First-principles data

Y9Al3SO2 (P-3m1) by AM05 (remark: doubtful: it includes the strain energy of another functional's geometry) => formation energy -1.22 eV/atom
trirutile ZnTa2O6 by optB86b-vdW (remark: doubtful: it includes the strain energy of another functional's geometry) => formation energy -2.73 eV/atom
Ta2Mo2CN3 (P3m1) by PET-OMat-S (machine-learned potential) => formation energy -0.57 eV/atom
Mo-Cu-Al compound MoCuAl2 (P4/mmm) by HSE06 => formation energy -0.27 eV/atom
Pd2NiTe6 (palladium nickel telluride) (P-31m) by r2SCAN+rVV10 => formation energy -0.31 eV/atom
Cu7GaSi2 (I4/mmm) by LDA (remark: doubtful: it includes the strain energy of another functional's geometry) => formation energy -0.01 eV/atom
Co5RuGe2Si (Amm2) by optPBE-vdW => formation energy -0.11 eV/atom
Ca3Cu2Ga9 (Immm) by rev-vdW-DF2 (remark: doubtful: it includes the strain energy of another functional's geometry) => formation energy -0.41 eV/atom
GaAlSe3 (Cc) by HSE06 => formation energy -0.85 eV/atom
ZnIn2Se4 (zinc indium selenide) (P3m1) by rVV10 => formation energy -0.49 eV/atom
Pd-Ag-Hg compound Pd3Ag2Hg2 (C2/c) by PBEsol => formation energy -0.14 eV/atom
La2Pt3AgSi4 (lanthanum platinum silver silicide) (P-4m2) by rVV10 => formation energy -0.87 eV/atom
La-Pt-Au compound LaPt3Au (Imm2) by optB88-vdW (remark: doubtful: it includes the strain energy of another functional's geometry) => formation energy -0.57 eV/atom
Cs2RbAg3As2 (R-3m) by r2SCAN => formation energy -0.42 eV/atom
Sc-Zn-Sn compound Sc3Zn4Sn2 (P-62m) by MS2 (remark: doubtful: it includes the strain energy of another functional's geometry) => formation energy -0.48 eV/atom
Hf10ZrTiSn4Ge2 (Imm2) by r2SCAN => formation energy -0.52 eV/atom
YMoN3 (Ama2) by PET-OMAD-S (machine-learned potential) => formation energy -1.01 eV/atom
BaFe2Si2 (barium iron silicide) (I4/mmm) by PBEsol => formation energy -0.37 eV/atom
Nb12Bi3Sb (niobium bismuth antimonide) (Fm-3) by PBEsol => formation energy -0.11 eV/atom
LaBiO4 (lanthanum bismuth oxide) (P2_1/c) by PBEsol => formation energy -2.05 eV/atom
Ti3Se2S3Te (P1) by r2SCAN+D3(BJ) => formation energy -1.36 eV/atom
AgCd2AlS4 (silver cadmium aluminum sulfide) (Ama2) by LDA (remark: doubtful: it includes the strain energy of another functional's geometry) => formation energy -0.72 eV/atom
Mg-Ir-Sn compound MgIr2Sn2 (P-3m1) by r2SCAN+SOC (remark: doubtful: it includes the strain energy of another functional's geometry) => formation energy -0.32 eV/atom
V3Cr5C4O4 (Cm) by PBEsol (remark: doubtful) => formation energy -0.89 eV/atom
Na3InP2 (P21/c) by OFR2 (remark: doubtful: it includes the strain energy of another functional's geometry) => formation energy -0.47 eV/atom
Zr4GaC (zirconium gallium carbide) (P4/mcc) by MACE-MPA-0 (machine-learned potential) => formation energy -0.36 eV/atom
Mg-Zr-Pt compound MgZr2Pt (P4mm) by r2SCAN => formation energy -0.57 eV/atom
corundum-type In2O3 by LDA (remark: doubtful: it includes the strain energy of another functional's geometry) => formation energy -1.87 eV/atom; vs measured: formation enthalpy -925.92 kJ/mol (α, 298 K)
La2Ir2RhHg (C2/m) by r2SCAN+SOC (remark: doubtful: it includes the strain energy of another functional's geometry) => formation energy -0.59 eV/atom
Zr-Ti-Zn-Al compound ZrTiZn4Al10 (P-1) by PET-OMAD-S (machine-learned potential) (remark: doubtful) => formation energy -0.18 eV/atom
V-Cr-Ru compound V4Cr3Ru (Pmmm) by r2SCAN => formation energy -0.12 eV/atom
Ca-Ni-In compound CaNiIn2 (Cmcm) by r2SCAN+rVV10 (remark: doubtful: it includes the strain energy of another functional's geometry) => formation energy -0.44 eV/atom